Computed values

formula	symmetry	case	theory	remark	directional harmonic mean hole mass ⟨1/m_h*⟩⁻¹ [mₑ]
GeSiO4	I-4	-1.2% biaxial strain in the (110) plane	revTPSS	doubtful	4.438
NaO₈ScW₂	#82	-	GGA-PBE	doubtful	2.097
F₄GaTl	#119	-	GGA-PBE	-	1.507
CdGeO₆SiZn	#146	[0001] axis strained by +3%, remaining dimensions unchanged	r²SCAN	doubtful	2.414
AgS₂Sb	#160	-	vdW-DF	-	0.321
Cu₂GaO₄Sc	#164	at 12 GPa	r²SCAN	doubtful	0.932
InGaO3	Cm	-2% uniaxial strain along [010]	r²SCAN	-	1.727
PtS₄Zr	#10	-	DFT-LDA	-	0.504
AlGaO₃	#31	+1% isotropic strain within the (001) plane	DFT-LDA	doubtful	2.479
C₂SiZr	#156	-	RPBE	-	0.240
Cd₄HfO₈Sn	#10	at 7.5 GPa	GGA-PBE	doubtful	2.155
marcasite FeS₂	#58	biaxially strained by +3% in the (001) plane, cell otherwise fixed	DFT-LDA	doubtful	0.936